{"compound": "HfSiC2", "space_group": "R3m, #160", "system": "(11-20)-oriented surface, 5.0 Å film", "method": "GGA-PBEsol", "E_vac − E_CBM [eV]": 3.64}
{"compound": "In6Se5S", "space_group": "P1, #1", "method": "PBE+D3(BJ)", "computed largest energy gap near the Fermi level [eV]": 0.348, "computed occupied-unoccupied gap [eV]": 0.348}
{"compound": "KFe2As2", "space_group": "I4/mmm", "system": "(101) surface, 7.2 Å film", "method": "LDA", "net spin moment [μ_B/atom]": 0.60}
{"compound": "chalcopyrite zinc tin diphosphide", "space_group": "I-42d, #122", "system": "(110)-oriented surface, 6.0 Å film", "lab value": "bulk ZnSnP2 (I-42d): band gap = 1.66 eV", "method": "PBE0@PBE", "computed minimum vertical band gap [eV]": 1.647}
{"compound": "Th2Zn17-type Co17Th2", "system": "neutral missing Th atom, 38-atom cell", "method": "GGA-PBEsol", "density of electronic states g(E) within roughly 0.4 eV on either side of the Fermi level [states/eV per atom]": 1.211, "degree of spin polarisation around E_F [%]": -62.00, "total spin moment m_s of the cell [Bohr magnetons]": 49.69, "largest local magnetic moment (spin contribution) [Bohr magnetons]": 1.792}
{"compound": "ordered ZnS0.5Se0.5", "space_group": "P3m1, #156", "system": "under +3% of biaxial strain in the (0001) plane", "method": "r²SCAN", "computed largest energy gap near the Fermi level [eV]": 2.066, "computed occupied-unoccupied gap [eV]": 2.066}
{"compound": "Sn2Ir", "space_group": "Fm-3m, #225", "system": "(110)-oriented surface, 11.2 Å film", "method": "LDA", "remark": "doubtful: it includes the strain energy of another functional's geometry", "surface energy [J m-2]": 1.19}
{"compound": "Al3PtPd3Ge", "space_group": "R3, #146", "method": "MACE-MPA-0 (machine-learned potential)", "bulk modulus B [GPa]": 140}
{"compound": "D019 SnNi3", "system": "(0001)-oriented surface, 8.4 Å film", "method": "LDA", "remark": "doubtful", "density of electronic states g(E) within roughly 0.2 eV on either side of the Fermi level [states/eV per atom]": 0.907}
{"compound": "cubic cesium hexaiodozirconate", "system": "Ba dopant on a Cs site, 12.5% Ba", "method": "GGA-PBEsol", "remark": "doubtful: the result may have an error that comes from the set-up or the analysis", "average distance from the dopant site to its 12 nearest neighbors [Å]": 3.972}
{"compound": "TlAlF4", "space_group": "I4/mcm", "system": "Zn substituting for Al, 1 in 4", "method": "GGA-PBE", "remark": "doubtful: the moment doesn't fit the electron count, so bands are partly filled on this k-mesh", "total spin moment m_s of the cell [Bohr magnetons]": 0.733, "largest local magnetic moment (spin contribution) [Bohr magnetons]": 0.071}
{"compound": "AlGa3In2N6", "space_group": "P3m1, #156", "system": "Se dopant on a N site (site 3 of 6), 1 in 24", "method": "GGA-PBEsol", "lattice parameter a [Å]": 3.315, "c-axis length [Å]": 16.38, "average distance from the dopant site to its 4 nearest neighbors [Å]": 2.422, "ΔV_atom/V_atom [%]": 3.658}
{"compound": "ordered In0.5Ga0.5Se", "space_group": "P-3m1, #164", "system": "ultrathin sheet, 2 layers", "method": "HSE06@PBE", "VBM depth below vacuum [eV]": 6.06}
{"compound": "ordered Ba0.5Sr0.5TiO3", "space_group": "Cm, #8", "system": "K dopant on a Ba site, 1 in 4", "lab value": "Ba0.5Sr0.5TiO3 (alloy, Pm-3m): optical gap = 3.2 eV (film, spin-coated at 8000 rpm on Si, annealed at 850 C, Tauc plot from reflectance)", "method": "GGA-PBE", "computed largest energy gap near the Fermi level [eV]": 2.037, "computed occupied-unoccupied gap [eV]": 0.000}
{"compound": "t-zirconium(IV) oxide", "system": "(101)-oriented surface, 14.7 Å film", "lab value": "ZrO2 (tetragonal, P42/nmc): mean surface energy = 0.9 J/m² (nanostructure, surface enthalpy, nanocrystalline samples, area from XRD crystallite size, oxide melt solution calorimetry)", "method": "LDA", "remark": "doubtful: it includes the strain energy of another functional's geometry", "surface energy [J m-2]": 1.51}
{"compound": "ordered Sn0.5Ge0.5O2", "space_group": "Pmmm, #47", "method": "rigid-ion Morse (force field)", "volume [A^3/atom]": 10.7}
{"compound": "Zn2NiPt", "space_group": "Pmmm, #47", "method": "vdW-DF-cx", "density of electronic states g(E) within roughly 0.2 eV on either side of the Fermi level [states/eV per atom]": 0.252}
{"compound": "Si2CGe", "space_group": "R3m, #160", "system": "(11-20)-oriented surface, 8.3 Å film", "method": "LDA", "average nearest-neighbor distance ⟨d_NN⟩ [Å]": 2.003, "vertical distance between the film's topmost and bottommost nuclei [Å]": 8.202, "shortest interatomic distance [Å]": 1.815}
{"compound": "Co2MoNb3", "space_group": "Fmm2, #42", "system": "(110)-oriented surface, 8.5 Å film", "method": "PET-OMat-S (machine-learned potential)", "surface energy [J m-2]": 2.51}
{"compound": "ordered BiSbSe0.5Te2.5", "space_group": "C2/m, #12", "system": "ultrathin sheet, 2 layers", "method": "r²SCAN+rVV10", "computed minimum vertical band gap [eV]": 0.531}
{"compound": "IrWO4", "space_group": "Cmmm, #65", "method": "GGA-PBE", "volume [A^3/atom]": 11.3}
{"compound": "GaCl2", "space_group": "Pnna", "system": "(001) surface, 14.2 Å film", "method": "HSE06@PBE", "VBM depth below vacuum [eV]": 7.67}
{"compound": "TiW2", "space_group": "Fmmm", "method": "GGA-PBE", "heat of formation [eV per atom]": -0.02}
{"compound": "PtPdTe2", "space_group": "C2/m, #12", "method": "GGA-PBE", "density of electronic states g(E) within roughly 0.2 eV on either side of the Fermi level [states/eV per atom]": 0.519}